Simulation summary

| formula | system | theory | remark | result |
|---|---|---|---|---|
| centrosymmetric orthorhombic (Pbcn) HfO2 with Sc dopants on 9.38% and V dopants on 9.38% of the metal sites | unstressed, disorder represented by a single Hf26Sc3V3O64 quasirandom cell | HSE06 on r²SCAN+rVV10 geometries | not checked against measurements | computed energy band gap (counting any defect levels) 3.6 eV |
| two GaSe-type GaTe layers stacked antiparallel in the AbbA CbbC sequence | anion positions in capital letters, lowest atomic plane first | optB86b-vdW | not checked against measurements | computed energy band gap 0.9 eV |
| La,Ta co-doped antipolar orthorhombic Pbca ZrO2 with 6.25% La and 6.25% Ta on the cation sites | in-plane lattice fixed to the polar phase's (001) plane at 0% biaxial strain, most stable orientation of this phase, one Zr28La2Ta2O64 special quasirandom structure | HSE06 on r²SCAN+rVV10 geometries | not checked against measurements | computed energy band gap (counting any defect levels) 5.1 eV |
| single layer Ge2STe of SnS type (upper: Ge and S, lower: Ge and Te) | polar initial guess, then relaxed | HSE06 on r²SCAN+rVV10 geometries | not checked against measurements; another form is lower than the polar one | computed energy band gap 1.4 eV |
| rock salt GaN with P on 2.08% of the anion sites | unstrained Ga48PN47 supercell | HSE06 on r²SCAN+rVV10 geometries | this method missed its lab check | computed energy band gap (counting any defect levels) 1.4 eV |
| wurtzite GaN with 25% Be and 25% Zr on the cation sublattice | unstressed, disorder represented by a single Ga24Be12Zr12N48 quasirandom cell | HSE06 on r²SCAN+rVV10 geometries | this method missed its lab check | computed energy band gap (counting any defect levels) 3.2 eV |
| polar orthorhombic Hf0.75Zr0.25O2 (space group 29) with cation-site La at 12.5% and compensating O vacancies on 3.12% of the O sublattice | zero external stress, single Hf21Zr7La4O62 SQS cell, concerted ferroelectric switching by O migration across the cation layers via Pbcm | HSE06 on r²SCAN+rVV10 geometries | includes an atom's hop to another site | computed energy band gap (at the transition state) 5.1 eV |
| Hf-doped rock-salt MgO (1 Hf replacing Mg, 1 Mg vacancy, 16 formula units) | space group I4/mmm, lowest-energy configuration sampled, fully relaxed at zero pressure | HSE06 on r²SCAN+rVV10 geometries | not checked against measurements | computed energy band gap 6.5 eV |
| ZrO2 in the tetragonal P42/nmc phase with 6.25% silicon and 6.25% titanium substitution on the cation sublattice | unstressed, disorder represented by a single Zr28Si2Ti2O64 quasirandom cell | r2SCAN meta-GGA | not checked against measurements | computed energy band gap (counting any defect levels) 3.4 eV |
| Zn,Mo co-doped antipolar orthorhombic Pbca ZrO2 with 6.25% Zn and 6.25% Mo on the cation sites | unstressed, disorder represented by a single Zr28Zn2Mo2O64 quasirandom cell | DFT-LDA | not checked against measurements | computed energy band gap (counting any defect levels) 1.8 eV |
| polar orthorhombic Hf0.75Zr0.25O2 (space group 29) with cation-site Ca at 3.12% and compensating O vacancies on 1.56% of the O sublattice | unstressed, disorder represented by a single Hf23Zr8CaO63 quasirandom cell | HSE06 on r²SCAN+rVV10 geometries | not checked against measurements | computed energy band gap (counting any defect levels) 5.1 eV |
| polar orthorhombic (Pca21) Hf0.5Zr0.5O2 with Sc on 12.5% of the cation sites and compensating vacancies on 3.12% of the O sites | clamped to the polar phase's (001) plane at 0% biaxial strain, in its own lowest orientation, one quasi-random Hf14Zr14Sc4O62 cell | HSE06 on r²SCAN+rVV10 geometries | not checked against measurements | computed energy band gap (counting any defect levels) 5.2 eV |
| P42/nmc HfO2 containing 3.12 cation% Al, 3.12 cation% Y and compensating vacancies on 1.56% of O sites | unstressed, disorder represented by a single Hf30AlYO63 quasirandom cell | DFT (PBEsol) | not checked against measurements; the tetragonal cell is distorted, and is tetragonal only on average | computed energy band gap (counting any defect levels) 4.4 eV |
| Pca2₁ ZrO2 with Sc on 12.5% and Mo on 6.25% of the cation sites | unstressed, disorder represented by a single Zr26Sc4Mo2O64 quasirandom cell | HSE06 on r²SCAN+rVV10 geometries | not checked against measurements | computed energy band gap (counting any defect levels) 3.1 eV |
| monolayer PbSnSeTe adopting the SnS structure, with Sn and Se located above Pb and Te | polar initial guess, then relaxed | r²SCAN+rVV10 | not checked against measurements; another form is lower than the polar one | computed energy band gap 1.4 eV |
| polar orthorhombic (Pca21) ZrO2 with Y on 6.25% of the cation sites and W on 3.12% of the cation sites | stress-free, one quasi-random Zr29Y2WO64 cell, uniform polarization reversal with the polar and spacer layers swapping roles | HSE06 on r²SCAN+rVV10 geometries | - | computed energy band gap (at the transition state) 4.2 eV |